DFT results

| Crystal | Space group | System | Theory | Remark | Quadrupole coupling eQVzz/h of ¹⁷O [MHz] | Net spin on the atom (in its Voronoi cell) [electrons] |
|---|---|---|---|---|---|---|
| monoclinic HfO₂ | P2₁/c, no. 14 | titanium-yttrium pair (TiHf–YHf), charge 0, spin 1/2, about C1 symmetry, nucleus: O with 3 Hf at 2.16 to 2.19 Å and 1 O at 2.26 Å, with the most spin | r2SCAN on HSE06 geometries | a lower, rearranged state exists | -9.37 | 0.599 |
| α-Al₂O₃ | R-3c, no. 167 | yttrium-oxygen pair (Y_Al–Oᵢ), charge +2, spin 1, about C1 symmetry, nucleus: O with 1 O at 1.38 Å and 3 Al at 1.88 to 2.04 Å, 5.26 Å from the atom with the most spin | r2SCAN on HSE06 geometries | - | -16.2 | 0.062 |